{"formula": "Cu4NpO5", "sg": "I4/m", "xc": "GGA-PBEsol", "compression modulus [GPa]": 158}
{"formula": "CrNi3", "sg": "Pmmm", "xc": "r²SCAN", "remark": "doubtful", "compression modulus [GPa]": 175}